DFT results

* Co2PdSi2(100) (space group P4/mbm), 6.6-Å-thick slab: r2SCAN+rVV10 surface energy σ 2.43 J/m²